## HfSiO4 (amorphous), one Ar atom, site of lowest insertion energy in one supercell, nearest atom of the unperturbed glass 3.01 Å from its center, tightest contact Ar–O 3.07 Å
r2SCAN on r2SCAN+rVV10 geometries results
remark: not checked against measurements; a learned potential made the glass
solution energy (from the free gas, negative if bound): 0.01 eV

## WC (space group P-6m2), sodium incorporated on the tungsten sublattice
r²SCAN results
remark: not checked against measurements; may not be converged with the cell's size
solution energy (against bulk Na and bulk W): 6.42 eV